At the DD-r²SCANH level, calcium metavanadate (space group P$\bar{3}$) shows a calculated bandgap of 5.09 eV. At the HSE06 hybrid DFT level, SrWON$_2$ (space group Cc) shows a calculated lowest direct bandgap of 1.66 eV. According to r²SCAN+rVV10, YHf$_3$S$_6$ (space group C2/m) has a density of 6.40 g/cm3, a decomposition energy ΔE$_d$ (compound minus competing phases) of 8 meV atom⁻¹, a cohesive energy of 6.23 eV/atom and an electronic density of states at the Fermi level N(E$_F$) of 0.40 per eV per atom. According to HSE06 hybrid DFT, CuFeSeS (space group Pmm2) has a calculated bandgap of 1.27 eV. At the r2SCAN meta-GGA level, Fe$_2$Ga$_5$Ge (space group P$\bar{1}$) shows a density of 6.53 g/cm3, a decomposition energy ΔE$_d$ (compound minus competing phases) of 202 meV atom⁻¹, a cohesive energy of 3.32 eV/atom and an electronic density of states at the Fermi level N(E$_F$) of 0.41 per eV per atom. At the r2SCAN meta-GGA level, NiPt3Si4 (space group P21/m) shows a G-modulus of 84 GPa and a Young's modulus of 220 GPa. At the r2SCAN meta-GGA level, MgRuSe$_4$ (space group Pna2$_1$) shows a net spin moment of 0.00 μ_B/atom. At the r²SCAN+U level, nickelic sulfate (space group R$\bar{3}$) shows a site magnetic moment (max.) of 1.78 Bohr magnetons, a saturation magnetization of 0.00 T and a ferromagnetic stabilization energy relative to the lowest competing magnetic order of -20 meV per magnetic atom. According to DFT (PBEsol), MnIrP$_8$ (space group C2/c) has a density of 5.45 g/cm3 and a decomposition energy ΔE$_d$ (compound minus competing phases) of 47 meV atom⁻¹. At the r²SCAN+U level, NiPd$_4$O$_5$ (space group Ama2) (temperature: 300) (remark: without scattering by spins) shows a lattice thermal conductivity along the most conductive direction at 300 K (BTE, r2SCAN+U) of 41.30 W/mK, a directionally averaged isotopically pure lattice thermal conductivity κ$_{lat}$ at 300 K from the Boltzmann transport equation with r²SCAN+U of 37.33 W/mK, a κ$_L$ along a at 300 K (BTE, r2SCAN+U) of 41.30 W/mK, a κ$_{lat}$,b (300 K, BTE, r²SCAN+U) of 28.09 W/mK and a c-axis lattice thermal conductivity at 300 K from the Boltzmann transport equation with r2SCAN+U of 33.70 W/mK. According to Boltzmann equation in r²SCAN+U, vanadium(II) oxide (space group P6$_3$/mmc) (temperature: 300) (remark: without scattering by spins) has an average lattice thermal conductivity at 300 K (r2SCAN+U) of 57.0 W/mK, a lattice thermal conductivity along the least conductive direction at 300 K (BTE, r2SCAN+U) of 55.70 W/mK and a ratio of maximum to minimum directional lattice thermal conductivity at 300 K from the Boltzmann transport equation with r2SCAN+U of 1.09. According to r2SCAN meta-GGA, Hf$_2$ReCu (space group Fm$\bar{3}$m) has a mean atomic volume of 17.1 A^3/atom. At the r2SCAN meta-GGA level, Ti$_2$NbPt$_3$Al$_2$Ge (space group Imm2) (remark: the magnetic order is undecided) shows a net spin moment of 0.09 μ_B/atom. At the r2SCAN meta-GGA level, Y$_6$MgNi$_2$ (space group Immm) shows a density of 4.81 g/cm3, a decomposition energy ΔE$_d$ (compound minus competing phases) of 15 meV atom⁻¹, a cohesive energy of 4.16 eV/atom and an electronic density of states at the Fermi level N(E$_F$) of 1.07 per eV per atom. At the HSE06 hybrid DFT level, ZnGa$_2$HfN$_4$ (space group I$\bar{4}$2m) shows a calculated lowest direct bandgap of 3.89 eV, a density of 7.34 g/cm3 and a decomposition energy ΔE$_d$ (compound minus competing phases) of 103 meV atom⁻¹. At the r2SCAN meta-GGA level, GaGeO$_2$N (space group C2/m) shows a mean atomic volume of 10.4 A^3/atom.